| compound | space group | method | result | experiment |
|---|---|---|---|---|
| InAl$_{2}$P$_{2}$As | No. 156 | DFT (PBEsol) | elastic constant C13 40.97 GPa; elastic constant C33 142.9 GPa; elastic constant C44 33.28 GPa | - |
| ScAlO3 | R3c | DFT-LDA | elastic constant C13 108.0 GPa; elastic constant C33 262.8 GPa; elastic constant C44 110.4 GPa; Poisson's ratio (Hill average) 0.272; longitudinal speed of sound in a polycrystal 9.064 km/s; transverse speed of sound in a polycrystal 5.073 km/s | ScAlO3 (Pnma): longitudinal speed of sound = 9.25 km/s (polycrystal, bulk density 4.15 g/cm3), transverse speed of sound = 4.86 km/s (polycrystal, bulk density 4.15 g/cm3) |
| Sc$_{3}$In$_{2}$N$_{5}$ | No. 166 | DFT (PBEsol) | elastic constant C13 102.4 GPa; elastic constant C33 373.8 GPa; elastic constant C44 95.16 GPa | - |
| NbMoN$_{2}$ | No. 187 | DFT (PBE) | elastic constant C13 194.6 GPa; elastic constant C33 593.4 GPa; elastic constant C44 96.35 GPa | - |
| Al$_{3}$PAsSb | No. 156 | DFT (PBEsol) | elastic constant C13 36.51 GPa; elastic constant C33 134.9 GPa; elastic constant C44 31.41 GPa; Poisson's ratio (Hill average) 0.272; Vickers hardness (empirical estimate) 5.493 GPa | - |
| AgCuZn$_{2}$ | No. 123 | DFT (PBE) | elastic constant C13 96.86 GPa; elastic constant C33 105.6 GPa; elastic constant C44 64.37 GPa; Poisson's ratio (Hill average) 0.374 | - |
| ZnSiN$_{2}$ (zinc silicon nitride) | No. 160 | DFT (PBE) | elastic constant C13 80.70 GPa; elastic constant C33 341.0 GPa; elastic constant C44 75.40 GPa | - |
| ZrSn3S8 | R-3m | DFT (PBEsol) | elastic constant C13 18.31 GPa; elastic constant C33 77.58 GPa; elastic constant C44 21.34 GPa; Poisson's ratio (Hill average) 0.242 | - |
| Al$_{4}$PAs$_{2}$Sb | No. 160 | DFT (PBE) | elastic constant C13 32.30 GPa; elastic constant C33 131.8 GPa; elastic constant C44 32.85 GPa; Poisson's ratio (Hill average) 0.255; Vickers hardness (empirical estimate) 5.677 GPa; longitudinal speed of sound in a polycrystal 5.722 km/s | - |